According to r²SCAN, Na₆CrFeSi₂C₂O₁₄ [Pm] (+2.25% [010]/[100] shear strain) (remark: not the ground state) has a net moment of 0.31 μB/atom. According to LDA, Cr₂CdC [Cm] (120° spin spiral) (remark: doubtful) has a net moment of 0.00 μB/atom. At the HISS level, Mn₂SeTe [P3m1] (remark: not the ground state) shows a net moment of 2.50 μB/atom. According to r²SCAN, IrCo₃Ru [R3m] has a net moment of 1.48 μB/atom. At the LDA level, ErNiAs [F4̄3m] shows a net moment of 0.95 μB/atom. According to HSE06, UOsGa₅ [P4/mmm] (+3% (100) biaxial strain) has a net moment of 0.00 μB/atom. At the PBEsol level, FeNi6Ge [P4/mmm] (+1.6% uniaxial strain along [001], other dimensions held) shows a net moment of 0.67 μB/atom. According to PBEsol, CrAg₅ [Cmmm] (parallel (FM) spin order) has a net moment of 0.71 μB/atom.